{"formula": "rock-salt yttrium monoselenide", "xc": "LDA", "remark": "doubtful", "electronic DOS in a window of about ±0.4 eV centered on the Fermi energy [states/eV per atom]": 0.436}
{"formula": "ordered Rb1.5K0.5SeBr6", "sg": "P-4m2", "xc": "PET-OMat-S (machine-learned potential)", "highest zone-center phonon frequency of the computed cell [1/cm]": 210.3, "E_mix (ref. K2SeBr6 and Rb2SeBr6, both Fm-3m) [meV per atom]": 0.267}
{"formula": "Li2PdGa", "sg": "F-43m", "case": "(110) slab, 6.4 Å film", "xc": "PET-MAD-S 1.6 (machine-learned potential)", "surface energy per unit area [J/m²]": 1.0}
{"formula": "PdAuSn8", "sg": "C222", "xc": "GGA-PBEsol", "lattice parameter a [Å]": 6.501, "cell parameter along the b axis [Å]": 11.58, "lattice parameter c [Å]": 6.432, "density [g cm⁻³]": 8.594, "average nearest-neighbor distance ⟨d_NN⟩ [Å]": 2.796, "minimum interatomic distance [Å]": 2.788}